Simulation summary

RuWN (space group P4/nmm) | DFT-PBEsol (remark: without LO-TO splitting) | top zone-centre optical mode 639 1/cm
hcp Y (space group P63/mmc), at 1 GPa | PET-OMAD-S (machine-learned potential) (remark: without LO-TO splitting) | top zone-centre optical mode 126 1/cm
Y2InN3 (space group P-3m1) | optB88-vdW (remark: without LO-TO splitting) | top zone-centre optical mode 552 1/cm
rock-salt SrSe | DFT-PBEsol (remark: without LO-TO splitting) | top zone-centre optical mode 137 1/cm [experiment: zone-centre TO phonon = 141 cm⁻¹]